Simulation summary

r2SCAN meta-GGA run on cubic Cu4ZrCd [F-43m, No. 216] finished: average volume per atom = 14.3 Å3/atom
HSE06 hybrid DFT run on Pb2LaNbO6 [C2/m] finished: formation energy = -2.32 eV/atom
MACE-MPA-0 (machine-learned potential) run on HfIrSi [P-62m] finished: average volume per atom = 15.8 Å3/atom
BEEF-vdW run on LiSmPd2P2 [P-3m1] finished: magnetization M = 0.93 μB per atom